First-principles data

| formula | system | method | remark | equilibrium length of the newly formed F-Ga bond in the optimized product structure [angstrom] | equilibrium length of the newly formed S-O bond in the optimized product structure [angstrom] |
|---|---|---|---|---|---|
| unmodified β-Ga2O3(010) surface | ligand transfer O* + SF4 → O-SF3* + F*, which hands F to a top Ga atom (originally bonded to 3 O), 1.37 nm² supercell | r²SCAN+rVV10 | the surface is metastable, as it has a lower form | 1.95 | 1.77 |